Simulation summary

In4NiCuAg2 (space group #187), superlattice, 2/2 stacking / r²SCAN / atomic volume 18.8 Å3/atom